{"compound": "CaIr2GaSi", "space_group": "P4/nmm, tetragonal", "method": "SCAN+rVV10", "near-Fermi-level density of states (DOS, window half-width ≈ 0.2 eV) [states/eV per atom]": 0.302}
{"compound": "Pd2AgSn", "space_group": "Fm-3m, cubic", "method": "DFT-LDA", "near-Fermi-level density of states (DOS, window half-width ≈ 0.2 eV) [states/eV per atom]": 0.401, "avg. Fermi velocity v_F [10⁵ m/s]": 8.958}
{"compound": "inverse Heusler Fe2CoGe", "system": "Mn dopant on a Co site, 1 in 8", "method": "r2SCAN meta-GGA", "a [Å]": 5.704, "average of the 8 shortest interatomic distances from the doping site [Å]": 2.510, "atomic volume change ΔΩ/Ω_0 [%]": 0.798}
{"compound": "(110) PtCu2Al surface", "space_group": "F-43m, cubic", "system": "6.3 Å film", "method": "WC", "E_vac − E_F [eV]": 4.87}
{"compound": "Sn3WSe8", "space_group": "P-3m1, trigonal", "method": "rVV10", "atomic volume [Å³ per atom]": 26.2}
{"compound": "Pt2PdNi6", "space_group": "P4_2/mnm, tetragonal", "system": "Zn dopant on a Pd site, 1 in 4", "method": "r2SCAN meta-GGA", "near-Fermi-level density of states (DOS, window half-width ≈ 0.4 eV) [states/eV per atom]": 1.022, "spin polarisation in the vicinity of the Fermi level [%]": -68.93, "maximum local spin moment [μ_B]": 0.868}
{"compound": "WRh3", "space_group": "P63/mmc", "system": "(10-10) surface, 9.4 Å film", "method": "r2SCAN+SOC", "near-Fermi-level density of states (DOS, window half-width ≈ 0.2 eV) [states/eV per atom]": 0.939}
{"compound": "MgCuAgI4", "space_group": "I-4, tetragonal", "method": "r2SCAN+D3(BJ)", "remark": "doubtful: it includes the strain energy of another functional's geometry", "formation energy per atom [eV atom⁻¹]": -0.81}
{"compound": "In2Se", "space_group": "C2/m", "system": "(110) surface, 7.8 Å film", "method": "r2SCAN meta-GGA", "near-Fermi-level density of states (DOS, window half-width ≈ 0.2 eV) [states/eV per atom]": 0.227}
{"compound": "(10-10) Hf2Ni4ZnAl surface", "space_group": "P-3m1, trigonal", "system": "10.5 Å film", "method": "SG4", "remark": "doubtful: it includes the strain energy of another functional's geometry", "E_surf [J/m^2]": 2.68}
{"compound": "AuSn3Te4", "space_group": "R3m, rhombohedral", "system": "neutral Te on the Sn site (site 1 of 3), 32-atom cell", "method": "GGA-PBEsol", "near-Fermi-level density of states (DOS, window half-width ≈ 0.4 eV) [states/eV per atom]": 0.372}
{"compound": "CsRbTlBi", "space_group": "Imm2", "system": "(010) surface, 9.4 Å film", "method": "GGA-PBEsol", "E_surf [J/m^2]": 0.23}